Calculated properties

Bis(dimethylamino)dimethylsilane adsorbed on methyl-functionalized amorphous SiO₂ (model of SiOCH) with 2.8 Si-CH₃/nm² and 1.4 OH/nm² (supercell area of 1.45 nm²) was studied in r2SCAN+rVV10 (remark: one patch of a glass that a learned potential made; the slab may have a lower form), where its shortest distance from the molecule's N to the surface's H equals 1.60 Å and its net Bader charge of the adsorbed molecule equals 0.10 e.
Within DFT-PBEsol, the band of the Si-Cl stretch of Cl bonded to Si (one mode per cell) at the reacting site before the step SiH2Cl* → SiH* + HCl(g) (at two bonded surface atoms (Si-SiH2Cl and Si-H)) on H-terminated Si(110) (apart from the reaction site) (simulation cell of 1.3 nm²) (remark: not checked against measurements) is found to have an infrared intensity (per cell, field normal to the surface) of 25 km/mol.